DFT results

formula; space group; system; functional; remark; result
MgBi2; I4122; -; HLE17; -; computed band gap 0.47 eV
Au3Zn; Pm-3m; -; PBEsol; -; "Drude plasma energy (mean over directions) 7.710 eV; resistivity times mean free path, ρλ (mean over directions) 8.935 10⁻¹⁶ Ω m²; Poisson's ratio (Hill average) 0.435; longitudinal speed of sound in a polycrystal 3.351 km/s; transverse speed of sound in a polycrystal 1.139 km/s; elastic Debye temperature 152.2 K"
Sn3GeS2Se6; P3m1; -; rVV10; -; "shear modulus (Hill average) 15.68 GPa; Young's modulus (Hill average) 41.05 GPa; elastic constant C11 94.74 GPa; elastic constant C12 33.83 GPa; elastic constant C13 21.11 GPa; elastic constant C33 32.31 GPa"
MoAl3; P63/mmc; on the lattice of TiAl3; r²SCAN; -; density of states within about 0.2 eV of the Fermi level 0.769 states/eV per atom
Ag2GeS2Te; Cmc21; -; PBEsol; -; lowest optical phonon at the zone centre (negative if imaginary) 22.90 cm⁻¹
C3H12GaN; R3m; -; rVV10; without LO-TO splitting; highest zone-center phonon frequency 3048 cm-1
MnPd3O6; Cmmm; -; r²SCAN; -; formation energy -0.89 eV/atom
Mg2Cd3O5; I4/mmm; on the lattice of Mg2Zn3O5; r²SCAN; -; "mean distance to the nearest neighbour 2.061 Å; mean distance from the Cd site to its 6 nearest neighbours 2.153 Å"